First-principles data

With r2SCAN+D3(BJ), we obtain for Cd4Zn3S7 (Imm2) a ΔHf of -0.91 eV per atom.

With HSE06, we obtain for the (100) surface of ScPtIn2 (I4/mmm) (4.5 Å film) (remark: doubtful: it includes the strain energy of another functional's geometry) a surface formation energy of 0.98 J m-2.